Calculated properties

rhombohedral USc3Li4S8 (R-3m, no. 166) by r2SCAN -> DOS(E_F) 0.10 per eV per atom